Task: estimate the r2SCAN result for AlCV₂ MAX phase [P6₃/mmc] (biaxially strained by +1.5% in the (101̄0) plane).
Answer: density of states within about 0.2 eV of the Fermi level 0.558 states/eV per atom, energy relative to the unstrained cell 6.419 meV/atom and mean in-plane stress, positive in tension 5.618 GPa

Q: What does DD-r2SCANH give for C14H12N2Se4 [P-1] (at 2 GPa)?
A: The computed band gap is 1.32 eV.

Q: What does PET-MAD-S 1.6 (machine-learned potential) give for orthorhombic Ag₂Rb₂Se₄Ti [C222]?
A: The shear modulus (Hill average) is 11.64 GPa, the Young's modulus (Hill average) is 29.99 GPa, the Poisson's ratio (Hill average) is 0.288, the longitudinal speed of sound in a polycrystal is 2.864 km/s, the transverse speed of sound in a polycrystal is 1.563 km/s and the elastic Debye temperature is 168.8 K.

Task: estimate the PBEsol result for orthorhombic CaMn₂Sn₂ [Fmmm] (at the lattice parameters of CaAg₂Sn₂).
Answer: computed band gap 0.00 eV